[r²SCAN] tetragonal NaLuSSe [I41md, No. 109]: a-axis length = 5.580 Å, lattice parameter c = 11.58 Å, ρ_calc = 5.691 g/cc, ⟨dNN⟩ = 2.719 Å, closest atom–atom distance = 2.646 Å
[PBEsol] CrB-type NiB: a-axis length = 2.891 Å, lattice parameter b = 7.312 Å, lattice parameter c = 2.969 Å, ρ_calc = 7.356 g/cc, ⟨dNN⟩ = 1.936 Å, closest atom–atom distance = 1.788 Å [observed: a = 2.93 Å (oC8, on the paper's own axes), density = 7.13 g/cm³ (CrB type)]
[r²SCAN] Ce2NAs, thin (11-20)-oriented layer, approximately 8 Å thick, indexed in the unit cell of the ordered structure: electron work function = 2.62 eV
[LDA] HfGa2-type Al2Ti(0 0 1) slab, 17.9 Å thick film: density of electronic states g(E) within roughly 0.2 eV on either side of the Fermi level = 0.426 states/eV per atom
[PBEsol] HfMn3Fe3Si6 [P2] (remark: not the ground state): net magnetization = 0.64 μB per atom
[r2SCAN+D4] trigonal Al2Zn(10-10) slab [P-3m1, No. 164], 12.1 Å thick film: calculated bandgap = 0.00 eV
[PET-OMat-S+D3(BJ) (machine-learned potential)] monoclinic Al2GaN3 [Cm, No. 8], substitutional Pb impurity at the Al site (site 4 of 4), on 1 of 12 sublattice sites: substitution energy E_sub = 6.05 eV
[r²SCAN] rhombohedral Si3C [R-3m, No. 166], neutral Si vacancy (next to 1 C), cell size N_atoms = 32: maximum change in position of a host atom = 0.456 Å
[r²SCAN] CaH2O2, neutral O vacancy in a sheet, cell size N_atoms = 35 (remark: doubtful): ionization potential (IP) = 4.80 eV
[LDA] rhombohedral NbTaC2(11-20) slab [R-3m, No. 166], 6.3 Å thick film: electron work function = 4.41 eV
[PBE+D3(BJ)] rhombohedral Bi2Te3 [R-3m, No. 166], isolated sheet, 2-layer slab: cleavage energy = 0.46 J m⁻²
[PBEsol+D3(BJ)] tetragonal B2Te5(1 0 0) slab [I4/m, No. 87], 11.5 Å thick film: ionization potential (IP) = 4.80 eV
[r2SCAN+rVV10] W2SeTe3 [Pm], Bi substituting for Te (site 1 of 6), 1 in 12 (remark: doubtful: it includes the strain energy of another functional's geometry): substitution energy E_sub = 1.11 eV
[PBEsol] orthorhombic Co2PtSi6(0 0 1) slab [Immm, No. 71], 11.4 Å thick film: surface energy per unit area = 2.00 J m⁻²
[PBE] Ru2PAs [Pmc21], (010) surface, 6.5 Å film: surface energy per unit area = 1.88 J m⁻²
[r²SCAN] monoclinic In5Ag2 [C2/m, No. 12], neutral C interstitial, cell size N_atoms = 28: density of electronic states g(E) within roughly 0.4 eV on either side of the Fermi level = 0.373 states/eV per atom
[PBE] monoclinic BiSbSTe2(0 1 0) slab [C2/m, No. 12], 4.2 Å thick film: ⟨dNN⟩ = 2.648 Å, distance between the top and bottom atomic planes of the slab = 3.652 Å, closest atom–atom distance = 2.421 Å
[LDA] Ba2LiOsO6 [Fm-3m], neutral H interstitial, 30-atom cell: maximum change in position of a host atom = 0.282 Å
[r²SCAN] α-NiS [P63/mmc], (10-10) surface, 11.9 Å film (remark: doubtful: it includes the strain energy of another functional's geometry): surface energy per unit area = 0.60 J m⁻²
[PBE] orthorhombic La4N2S3(1 0 0) slab [Pnnm, No. 58], 6.8 Å thick film: surface energy per unit area = 0.66 J m⁻²
[r²SCAN] lonsdaleite (C), neutral H interstitial, 72-atom cell, μi = μi(pure element): ΔEf = 5.23 eV
[HSE06] Pt4SeS7, substitutional Cl impurity at the S site (site 1 of 3) in a sheet, on 1 of 21 sublattice sites (remark: doubtful): total magnetization of the cell = 1 μ_B
[PBEsol] Mo [Im-3m], (001) surface, 6.3 Å film: electron work function = 3.90 eV [observed: work function = 4.53 eV (bcc, single crystal, (001) face)]
[PBEsol] SnGe [P3m1], neutral Sn vacancy (next to 4 Ge), 32-atom cell: density of electronic states g(E) within roughly 0.4 eV on either side of the Fermi level = 0.272 states/eV per atom